At the DFT-r2SCAN level, orthorhombic Y2TiO5 (Pnma) shows a rms displacement along one axis at 0 K (Y) of 0.035 Å, a rms displacement along one axis at 0 K (Ti) of 0.036 Å and a rms displacement along one axis at 0 K (O) of 0.055 Å.

At the r2SCAN+rVV10 and r2SCAN level, KAs (P212121) shows a largest longitudinal e of 0.08 C/m², a largest shear d of 14.9 pC/N, a size of hydrostatic d of 0.0 pC/N, a largest thickness coupling k2 of 0.3 %, a largest shear thickness coupling k2 of 2.1 % and a largest clamped film e31f of 0.22 C/m².

According to DFT-HSE06, O 1s core electrons in corundum-type Mg4Ta2O9 has a binding energy from the valence band top of 526.48 eV.

According to DFT-r2SCAN, Sc2CrIrO8 (Cmmm) (remark: has imaginary modes; may be too low, without LO-TO splitting) has a highest phonon frequency of 807 cm-1.

According to DFT-r2SCAN, NiIrZn2 (P4/mmm) has a plasma energy of 5.6 eV, a root mean square Fermi speed of 0.73 ×10⁶ m/s, a states of both spins at Fermi level of 0.28 per eV per atom, an electron phonon coupling lambda of 0.11, a transport electron phonon coupling of 0.13 and a phonon energy below which half of the transport coupling lies of 12 meV.

According to r2SCAN + SOC, Cd2TeSe (P-4m2) (remark: The undoped crystal's own electrons and holes change the coefficient by 10 μV/K or more up to 10¹⁸ per cm³ at 900 K, and the second set's often at heavier doping and lower temperature too. Those values hang on the gap, and on giving electrons and holes the same relaxation time. r2SCAN usually makes a gap too narrow. HSE06 gives these bands a gap of 1.11 eV) has a undoped conductivity over relaxation time (a, 600 K) of 0.0019 ×10¹⁸ per Ω m s, a undoped conductivity over relaxation time (a, 900 K) of 0.042 ×10¹⁸ per Ω m s, a undoped conductivity over relaxation time (c, 600 K) of 0.0019 ×10¹⁸ per Ω m s and a undoped conductivity over relaxation time (c, 900 K) of 0.042 ×10¹⁸ per Ω m s.

At the DFT-r2SCAN level, K3Pt2O4 (Cmcm) shows a mean phonon frequency (K) of 132 cm-1, a mean phonon frequency (Pt) of 144 cm-1 and a mean phonon frequency (O) of 406 cm-1.

According to r2SCAN+rVV10, Cd2TeS (P-4m2) (at T = 300 K) has a cubic forces at classical thermal displacements percent of harmonic of 25, a four phonon percent of heat carrying phonons scattering of 31 and a tunnelling percent of conductivity of 1.